the reaction MoH(Cp)* → MoH* + (Cp)* on Si-terminated Mo5Si3(110) was studied in rev-vdW-DF2 (remark: this method puts whole depositions too far uphill), where its ΔEr (each adsorbed species calculated separately) equals 2.45 eV.
[Y(NH2OH)(H2O)7]³⁺(aq) ⇌ [Y(NH2O)(H2O)6]²⁺(aq) + H2O(aq) + H⁺(aq) (ligand, in any protonation state: hydroxylamine) was studied in LC-ωPBE-D3(BJ)/SMD//B3LYP-D4 with no outer waters and a literature proton hydration energy (remark: the same calculation in ωB97M-V/SMD missed its lab check; the method's mean absolute error on like measurements is 4.1 log units), where its dissociation constant (pKa, 25 °C) equals 6.6.